Computed values

orthorhombic CrMo₆Nb (#65) was studied in r²SCAN, where its compression modulus equals 256 GPa.
Within GGA-PBEsol, rhombohedral Bi₂CuO₆Pt (#146) is found to have a volume of 12.5 Å³/atom.